## Ge(111) with top-site H termination (one H per top Ge atom) and 0.8 Cl per nm² substituted for H, surface unit cell of 1.25 nm²
r2SCAN+rVV10 results
broken backbonds per supercell: 0

## reconstructed clean β-Si3N4(0001) surface after replacement of 0.7 N atoms per nm² with 3 Br each, surface unit cell of 1.50 nm²
r2SCAN+rVV10 results
remark: a rebuilt layer, which a real surface needn't reach
broken backbonds per supercell: 2

## Pd(111) + 3.8 Br/nm² (adsorbed on the bare surface), surface unit cell of 0.79 nm²
r2SCAN+rVV10 results
remark: its electronic state is in doubt; r2SCAN+rVV10's magnetism here may be an artefact
broken backbonds per supercell: 0

## GaN(0001) with 1.0 × 10¹⁴ HCl/cm² adsorbed on an initial termination of 75% Ga–NH2 and 25% Ga–NH3, surface unit cell of 1.05 nm²
r2SCAN+rVV10 results
remark: a rebuilt layer, which a real surface needn't reach; the polar slab has an unscreened field
broken backbonds per supercell: 3

## W(110) + 3.5 Br/nm² (adsorbed on the bare surface), surface unit cell of 0.85 nm²
r2SCAN+rVV10 results
broken backbonds per supercell: 0

## initially clean ZrN(100) after O-for-N substitution at 9.5 nm⁻², surface unit cell of 0.84 nm²
r2SCAN+rVV10 results
broken backbonds per supercell: 0

## AlN(10-10) with OH singly capping each uppermost Al and H singly capping each uppermost N, 2.2 OH per nm² of which are substituted by Br, surface unit cell of 0.93 nm²
r2SCAN+rVV10 results
remark: the starting surface has a lower form
broken backbonds per supercell: 0

## O-modified Ir(111) (0.25 ML O in fcc threefold hollows, 2×2) with 7.9 F per nm² adsorbed, surface unit cell of 1.02 nm²
r2SCAN+rVV10 results
remark: a rebuilt layer, which a real surface needn't reach
broken backbonds per supercell: 4

## initially bare Si0.5Ge0.5(100), with buckled dimers (p(2×2)), after adsorbing 3.3 H per nm², 1.23 nm² cell
r2SCAN+rVV10 results
remark: one random arrangement of the alloy
broken backbonds per supercell: 0

## surface obtained from bare a-Al2O3 by exchanging 5.4 O per nm² for 2 Br apiece, surface unit cell of 1.11 nm²
r2SCAN+rVV10 results
remark: a rebuilt layer, which a real surface needn't reach; one patch of a glass that a learned potential made; the slab may be too thin
broken backbonds per supercell: 12